Computed values

tetragonal ZrSi5N8 in I-4, +1.5% biaxial strain in the (001) plane; r2SCAN (remark: doubtful); direction-averaged hole mass m_h (harmonic mean): 2.250 m_0
TiVP2S6, sheet, -0.8% biaxial strain in its plane; LDA; electron work function: 4.46 eV
clinoenstatite-type MgGeO3, +3.6% uniaxial strain along [001]; r2SCAN; direction-averaged hole mass m_h (harmonic mean): 2.071 m_0
tetragonal LaPd2Ge2 in I4/mmm; PBE; mean density of states in a window of roughly ±0.2 eV centred on E_F: 0.566 states/eV per atom
HT-clinoenstatite MgSiO3, +1% biaxial strain in the (010) plane; PBE; longest O–neighbour distance in the first coordination sphere: 1.695 Å; ε_zz (z normal to the (010) plane): -0.705 %
orthorhombic Zr3MoN2 in Imm2; LDA; formation energy: -1.29 eV per atom
SnSi3CGe3 in Cm, +2% uniaxial strain along [100]; PBE (remark: doubtful: the gap is so narrow that the bands may be crossed or inverted); calculated lowest direct bandgap: 0.143 eV
monoclinic NaLiTiCoO4 in Cm, +3% shear strain between [001] and [010]; PBE; mean NN distance: 2.007 Å; d_min(Na–first shell): 2.292 Å; longest Na–neighbour distance in the first coordination sphere: 2.407 Å